DFT results

Task: estimate the PBEsol result for Cd4SSe4Sn (R3m).
Answer: density of states within about 0.2 eV of the Fermi level 0.118 states/eV per atom

Q: What does r²SCAN-L give for GaNi2Y (R-3m)?
A: The density of states within about 0.2 eV of the Fermi level is 0.600 states/eV per atom and the mean Fermi velocity is 4.962 10⁵ m/s.